DFT results

According to r2SCAN-L, PdSbAs (Pmn2₁) (+0.8% (001) biaxial strain) has an average volume per atom of 21.9 Å3/atom.

According to HSE06, Ag₂Cu₃Ni (P3̄m1) (ε_[0001] = +1%, uniaxial) has an average volume per atom of 13.9 Å3/atom.